When an ultrathin sheet of TaNi<sub>2</sub>Te<sub>3</sub> is calculated with HSE12, the workfunction is 4.87 eV.
We ran DFT-HSE06 on a FeSn<sub>4</sub>(101) slab (P4/mcc) (4.2-Å-thick slab) (remark: doubtful) and found that its workfunction is 4.22 eV.